Simulation summary

r²SCAN predicts that the D513 Ni2Al3(11-20) / 7.4 Cl atoms per nm² / D513 Ni2Al3(11-20) junction (listed from the bottom up, close-packed rows parallel) (remark: an idealized interface; a lower structure may exist) has an average Bader charge of Cl atoms in the interlayer of -0.95 e, a minimum Cl-Al distance of 2.25 Å and a minimum Cl-Ni distance of 3.08 Å.
r²SCAN predicts that the fcc Ir(111) / 3.5 Cl atoms per nm² / fcc Ir(111) junction (listed from the bottom up, close-packed rows parallel, the two leads twinned) (remark: an idealized interface) has an average Bader charge of Cl atoms in the interlayer of -0.36 e and a minimum Cl-Ir distance of 2.37 Å.
r²SCAN predicts that the C11b MoSi₂(110)/C11b MoSi₂(110) interface containing 2.8 × 10¹⁴ Cl atoms/cm² (listed from the bottom up, close-packed rows parallel) (remark: an idealized interface) has an average Bader charge of Cl atoms in the interlayer of -0.82 e, a minimum Cl-Si distance of 2.38 Å and a minimum Cl-Mo distance of 2.47 Å.
r²SCAN gives the fcc Cu(111) junction with an Cl areal density of 7.5 × 10¹⁸ m⁻² between the two Cu leads (listed from the bottom up, close-packed rows parallel, the two leads aligned) (remark: an idealized interface) an average Bader charge of Cl atoms in the interlayer of -0.59 e and a minimum Cl-Cu distance of 2.40 Å.
r²SCAN gives the bcc Mo(110) / 7.5 Cl atoms per nm² / CsCl-type NiAl(110) junction (listed from the bottom up, matched at 9:6 surface cells, strained by up to 2.5%, each crystal's close-packed rows turned from the last one's by 16°) (remark: an idealized interface) an average Bader charge of Cl atoms in the interlayer of -0.67 e, a minimum Cl-Al distance of 2.76 Å, a minimum Cl-Ni distance of 2.26 Å and a minimum Cl-Mo distance of 2.42 Å.
r²SCAN predicts that two CsCl-type RuSi(110) electrodes joined by 6.7 Cl atoms per nm² (listed from the bottom up, close-packed rows parallel) (remark: an idealized interface) has an average Bader charge of Cl atoms in the interlayer of -0.58 e, a minimum Cl-Si distance of 2.32 Å and a minimum Cl-Ru distance of 2.41 Å.
r²SCAN predicts that two CsCl-type RuAl(110) electrodes joined by 3.2 Cl atoms per nm² (listed from the bottom up, close-packed rows parallel) (remark: an idealized interface) has an average Bader charge of Cl atoms in the interlayer of -0.71 e, a minimum Cl-Al distance of 2.28 Å and a minimum Cl-Ru distance of 2.27 Å.